DFT results

When In2SeS (space group P3m1, #156) is calculated with HSE06@PBE, the computed Eg (direct) is 1.117 eV. We ran DFT-PBEsol on a (001) surface slab of CoPd (t_film ≈ 9 Å, surface ∥ parent {311}_cubic, outermost Pd → Pt) and found that its density of states within about 0.2 eV of the Fermi energy is 1.207 states/eV per atom, its spin polarization P close to the Fermi level is -73.76 % and its maximum local spin moment is 1.939 Bohr magnetons. When iron replacing gallium (Fe_Ga) (site 2 of 2) in Ga3AlAs4 (space group P-42m, #111) (1-in-12 doping, with -1.2% equibiaxial strain parallel to (001)) is calculated with DFT-HSE06, the cell spin magnetic moment is 5 Bohr magnetons and the maximum local spin moment is 3.700 Bohr magnetons. We ran DFT-PBEsol on the (11-20) surface of GeSi3 (space group P3m1) (7.7 Å film, hydrogen-capped) and found that its ionisation energy is 4.8 eV. When C15 NaAu2 is calculated with DFT-PBEsol, the density of states within about 0.4 eV of the Fermi energy is 0.249 states/eV per atom. When the (100) face of Te5Se (space group C2, #5) (film thickness 17.5 Å) is calculated with DFT-PBE, the conduction band minimum below the vacuum level is 4.7 eV. When SnGe3C4 (space group Pm) is calculated with DFT-PBE, the mixing enthalpy with respect to R-3m GeC and R-3m SnC is 51.28 meV atom⁻¹. We ran DFT-PBE on a neutral gallium vacancy (V_Ga) (site 1 of 2) in InGa2Al3N6 (space group P3m1, #156) (48 atoms/cell) (remark: doubtful: the moment doesn't fit the electron count, so bands are partly filled on this k-mesh) and found that its cell spin magnetic moment is 2.772 Bohr magnetons and its maximum local spin moment is 0.462 Bohr magnetons. When a sheet of Sn5ZnO6 (space group Pmm2) (1 layer) is calculated with vdW-DF (remark: doubtful), the conduction band minimum below the vacuum level is 2.2 eV. When the (100) face of CoNiGeSi (space group P21, #4) (film thickness 13.5 Å) is calculated with DFT-r2SCAN (remark: doubtful: it includes the strain energy of another functional's geometry), the surface energy σ is 0.9 J/m². When La4Zr2SiO12 (space group R-3) is calculated with DFT-PBEsol, the ΔEf is -3.4 eV per atom. We ran DFT-PBE on neutral antisite hafnium on the tantalum sublattice (Hf_Ta) in HfTaCr4N6 (space group P3m1, #156) (48 atoms/cell) (remark: not the ground state) and found that its density of states within about 0.4 eV of the Fermi energy is 0.530 states/eV per atom, its spin polarization P close to the Fermi level is 30.10 %, its cell spin magnetic moment is 31.33 Bohr magnetons and its maximum local spin moment is 1.712 Bohr magnetons. We ran DFT-HSE06 on IF3 (space group Cmc21) and found that its computed electronic band gap is 3.3 eV. We ran DFT-r2SCAN on a neutral oxygen vacancy (V_O) in cubic perovskite KTaO3 (40 atoms/cell) (remark: doubtful: the moment doesn't fit the electron count, so bands are partly filled on this k-mesh) and found that its cell spin magnetic moment is 1.25 Bohr magnetons and its maximum local spin moment is 0.068 Bohr magnetons. When the (100) face of SiSn (space group Ama2, #40) (8.4 Å layer with hydrogen surface passivation) is calculated with WC, the computed electronic band gap is 1.1 eV. When the (110) face of TiNbSi4 (space group F222, #22) (film thickness 6.2 Å) is calculated with DFT-PBEsol, the surface energy σ is 2.7 J/m². We ran vdW-DF-cx on the (100) surface of Mg4ZnS5 (space group C2/m) (5.3 Å film) and found that its conduction band minimum below the vacuum level is 3.4 eV. When the (11-20) surface of B2AlAsSb2 (space group P3m1) (3.8 Å film) is calculated with DFT-PBEsol, the mean distance to the closest neighbouring atom is 2.159 Å, the distance between the top and bottom atomic planes of the slab is 2.677 Å and the closest atom–atom distance is 2.017 Å. When Cd3ZnS4 (space group P-43m, #215) is calculated with PET-MAD-S 1.6+D3(BJ) (machine-learned potential), the ΔEf is -0.9 eV per atom. We ran DFT-PBEsol on the (001) face of HfGeO4 (space group P2/c, #13) (film thickness 4.9 Å) and found that its surface energy σ is 1.2 J/m². We ran DFT-PBE on a nanosheet of Ge4SSe2Te and found that its ΔEf is -0.2 eV per atom. We ran DFT-PBE on a neutral nitrogen vacancy (V_N) (site 2 of 4) in InGa3N4 (space group P3m1, #156) (32 atoms/cell) and found that its mean outward relaxation of the nearest neighbours around the defect is -0.031 Å and its maximum host-atom displacement Δr_max is 0.124 Å. When neutral antisite indium on the antimony sublattice (In_Sb) (next to 1 Al and 3 In) in InAl2Sb3 (space group P3m1, #156) (24-site supercell, all Δμ = 0 relative to the elemental phases) is calculated with PBEsol+D3 (remark: doubtful: it includes the strain energy of another functional's geometry), the formation energy is 1.2 eV. We ran DFT (LDA) on NaFeAs (space group P4/nmm) and found that its density of states within about 0.4 eV of the Fermi energy is 0.546 states/eV per atom.